Calculated properties

* bare amorphous InGaZnO4 substrate, N atom (bonded to 2 C and Zr, and to Zn of the surface) of intact adsorbed ZrCp(NMe2)3, 0.86 nm⁻² coverage: PBEsol ΔSCF on r2SCAN+rVV10 geometries (remark: not checked against measurements; one small patch, and a learned potential made the glass; at best metastable, as a reacted form is lower) XPS chemical shift of N 1s relative to nitrogen bonded to 2 C and Zr in gaseous cyclopentadienyl tris(dimethylamino)zirconium 1.55 eV
* gas-phase dissociation Nb(NtBu)(OH)3 → Nb(NtBu)(OH)2 + OH: B2GP-PLYP-D3(BJ)//ωB97X-D3(BJ) (remark: not checked against measurements) ΔE_diss(0 K) 5.09 eV